DFT results

DFT-r2SCAN predicts that tetragonal Hf₂Ni₉Sn (space group No. 123) has a Hf 5d PDOS at E_F (states/eV/Hf atom) of 0.080, a Ni 3d PDOS at E_F (states/eV/Ni atom) of 0.12, a Sn 5s PDOS at E_F (states/eV/Sn atom) of 0.015 and a Sn 5p PDOS at E_F (states/eV/Sn atom) of 0.26. DFT-r2SCAN predicts that tetragonal Li₂HgGeO₄ (space group No. 121) has a mean Li Bader volume of 3.0 Å³, a mean Hg Bader volume of 20.3 Å³, a mean Ge Bader volume of 7.9 Å³ and a mean O Bader volume of 14.9 Å³. DFT-r2SCAN predicts that tetragonal Sr₂TiRuO₆ (space group No. 123) has a mean atomic volume of 12.0 Å³ per atom. r²SCAN + spin-orbit coupling gives Fe2NiPd (space group I4/mmm) a spin magnetization μ₀M of 1.64 T. DFT-r2SCAN gives orthorhombic Ni₅Ga₃Ge₂ (space group No. 63) a stiffness matrix element C44 of 76.3 GPa, a stiffness matrix element C55 of 79.1 GPa and a stiffness matrix element C66 of 79.6 GPa. r²SCAN+rVV10 gives monoclinic Li₃GdAt₆ (space group No. 5) a saturation magnetic polarisation J_s of 0.23 T. r²SCAN+U+rVV10 gives NiNpCl6 (space group P-31m) a formation energy from the elements of -1.64 eV/atom. r²SCAN+rVV10 predicts that monoclinic Ge(SO₄)₂ (space group No. 12) has a hole effective mass at 2° from the normal to the ab plane of 4.5 m_e, a hole mass 2° off the a-axis of 8.2 m_e and a hole mass along the b-axis of 15 m_e. r²SCAN+rVV10 predicts that tetragonal Th₅GeSb₄ (space group No. 87) has a spectral extent of optical hyperbolicity of 0.00 eV and an avg. Im ε_inter for λ from 800 to 2500 nm of 4.7. r²SCAN+rVV10 gives monoclinic Na₂PtBr₆ (space group No. 14) a NN Pt–Br separation of 2.49 Å and a NN Na–Br separation of 2.96 Å. r²SCAN+rVV10 shifted to the HSE06 gap predicts that C4H3BrClN3 (space group P21/c) has a direct optical absorption onset E_onset at 1 μm⁻¹ of 4.27 eV, a calculated energy difference ΔE (absorption onset minus band gap) of 0.14 eV, a direct optical absorption onset E_onset at 10 μm⁻¹ of 4.35 eV, a direct contribution to the absorption coefficient at 589 nm of 0.00 per μm and a limiting efficiency of a 0.5-micrometre-thick solar cell based on the direct absorption spectrum of 0.0 %. DFT-r2SCAN gives AgRhSe2 (space group C2/m) a mean Ag Bader volume of 22.8 Å³, a mean Rh Bader volume of 15.3 Å³ and a mean Se Bader volume of 22.5 Å³.